beta-gallia (C2/m), Mo on the Ga site (MoGa), charge +1, spin 1, on the Ga site with 6 O at a mean 2.00 Å, about C1 symmetry, nucleus: Ga with 4 O at 1.82 to 1.87 Å, 3.4 Å from the atom with the most spin | DFT-HSE06 (remark: the isotropic part lacks core polarization) | isotropic ⁶⁹Ga hyperfine coupling a 25.4 MHz | axial ⁶⁹Ga hyperfine coupling b (A∥ = a + 2b) 1.59 MHz
wurtzite GaN (P63mc), K on Ga's site, charge -1, spin 1/2, about Cs symmetry, nucleus: Ga with 4 N at 1.93 to 1.96 Å, 1.96 Å from the atom with the most spin | DD-PBE0 on HSE06 geometries (remark: the isotropic part lacks core polarization) | isotropic ⁶⁹Ga hyperfine coupling a -74.8 MHz | axial ⁶⁹Ga hyperfine coupling b (A∥ = a + 2b) -2.45 MHz